Simulation summary

Within PBEsol on HSE06 geometries, the model's 10 Ge atoms bonded to two Ge and two Si in the Si0.5Ge0.5 in a stack of HfO2/SiO2 dielectric stack on the (001) surface of Si0.5Ge0.5 constrained in plane to the Si lattice constant (remark: atoms' shifts narrowly missed their lab check; one small model of the interface; the alloy is an ordered stand-in) is found to have a mean initial-state Ge 2p binding-energy shift (relative to the mean line inside the Si0.5Ge0.5) of -0.06 eV, a lowest initial-state Ge 2p binding-energy shift (relative to the mean line inside the Si0.5Ge0.5) of -0.19 eV and a highest initial-state Ge 2p binding-energy shift (relative to the mean line inside the Si0.5Ge0.5) of -0.02 eV.